DFT results

Calculations on AgGaSeTe (space group Cc, no. 9) ((001) in-plane biaxial strain of -1.2%) with MACE-MPA-0 (machine-learned potential) yield a volume of 28.5 Å3/atom.